Calculated properties

- amorphous SiO2 with 4.1 OH per nm², C atom (in a molecule with no bond to the surface; bonded to 2 H and 2 C) of intact adsorbed Si(nPr)(OMe)3, coverage 0.69 per nm²: r²SCAN on r²SCAN+rVV10 geometries (remark: one small patch, and a learned potential made the glass; the surface is metastable, as it has a lower form) Bader charge on C in the ground state 0.09 e, Bader charge on C in the core-hole state, including the charge of the hole -1.03 e, screening electrons gained by the adsorbate with the core hole (Bader count, which overstates charge transfer) 0.05
- adsorbate-free Mo (110) facet, C atom (bonded to H and 2 C, and to 3 Mo of the surface; one of 2 alike) of intact adsorbed MgCp2, at a coverage of 0.89/nm²: r²SCAN on r²SCAN+rVV10 geometries (remark: partly dissociated, with a bond stretched by over 18%) Bader charge on C in the ground state -0.39 e, Bader charge on C in the core-hole state, including the charge of the hole -1.20 e, screening electrons gained by the adsorbate with the core hole (Bader count, which overstates charge transfer) 0.80
- Ru(0001), with a quarter layer of O in hcp hollows (2×2), C atom (bonded to 2 H and 2 C) of intact adsorbed Si(nPr)Cl3, coverage 0.99 per nm²: r²SCAN on r²SCAN+rVV10 geometries (remark: at best metastable, as a reacted form is lower) Bader charge on C in the ground state 0.07 e, Bader charge on C in the core-hole state, including the charge of the hole -1.07 e, screening electrons gained by the adsorbate with the core hole (Bader count, which overstates charge transfer) 0.30
- adsorbate-free Si(100) with buckled Si-Si dimers in a p(2×2) arrangement, C atom (bonded to 2 C and O) of intact adsorbed acetylacetone (enol), at a coverage of 0.85/nm²: r²SCAN on r²SCAN+rVV10 geometries (remark: at best metastable, as a reacted form is lower) Bader charge on C in the ground state 0.27 e